First-principles data

crystal & space group & case & method & result \\
\hline
Na$_2$LaScSeS$_3$ & Pm, no. 6 & (010) in-plane biaxial strain of +2% & DFT (PBEsol) & static relative permittivity 19.9 \\
LaScZn$_2$ & P4/mmm, no. 123 & - & DFT (PBEsol) & electronic density of states near the Fermi level (within about 0.2 eV) 1.007 states/eV per atom; ⟨v$_F$⟩ 2.803 10⁵ m/s; G$_H$ 28.47 GPa; polycrystalline Young's modulus (Hill) 74.49 GPa; c$_{11}$ 77.54 GPa; c$_{12}$ 55.85 GPa \\
Bi3AsSe6 & R3m & +1% biaxial strain in the (0001) plane & HSE06+D3(BJ) & calculated lowest direct band-gap energy E$_{dir}$ 0.495 eV \\
Cr$_4$N & Cmmm, no. 65 & - & AM05 & electronic density of states near the Fermi level (within about 0.2 eV) 1.062 states/eV per atom \\
ordered Hg$_{0.75}$Zn$_{0.25}$S$_{0.25}$Te$_{0.75}$ & R3m, no. 160 & - & DFT (PBEsol) & ΔH$_f$ -0.19 eV per atom \\
ordered CdS$_{0.2}$Se$_{0.8}$ & I-4, no. 82 & - & DFT (r2SCAN) & hole effective mass m$_h$* harmonically averaged over directions 0.255 mₑ; highest Gamma-point phonon wavenumber of the calculated cell 262.1 cm-1 \\
MoW3N8 & P-6m2 & - & DFT (PBEsol) & static relative permittivity 14.0 \\
ordered Hf$_{1.5}$Ti$_{0.5}$CN & P4/mmm, no. 123 & - & DFT (PBEsol) & bulk modulus K 267 GPa \\